Calculated properties

PtRhB₂ [I4̄m2], at 3 GPa | r²SCAN | theoretical band gap E_g 0.00 eV
Ga2TeS4 [C2/m] | HSE06+D3(BJ) | theoretical band gap E_g 2.09 eV
Ti₂FeIr₂PtAl₂ [P4̄m2] | HSE | total magnetic moment per atom 0.10 μB/atom
Te₄Sb₃AsBr₄ [Cm] | HSE06+D3(BJ) | theoretical band gap E_g 1.02 eV
C15 NbCo₂, +2% biaxial strain in the (001) plane | r²SCAN | electronic DOS in a window of about ±0.2 eV centered on the Fermi energy 1.533 states/eV per atom | total energy per atom referenced to zero strain 12.57 meV atom⁻¹ | ⟨σ_∥⟩ (tension positive) 7.701 GPa
InAlSb2 [R3m], +1.6% uniaxial strain along [11-20] | GGA-PBEsol (remark: without LO-TO splitting) | highest Γ-point phonon frequency 313 cm⁻¹
SnPtS₂Te₂ [P2/m], -3.6% uniaxial strain along [100] | optB88-vdW | electronic DOS in a window of about ±0.2 eV centered on the Fermi energy 0.207 states/eV per atom
LiCuInAlTe₄ [I4̄] | GGA-PBEsol (remark: doubtful) | average high-frequency dielectric constant 9.156 | static refractive index n(0) averaged over directions 3.026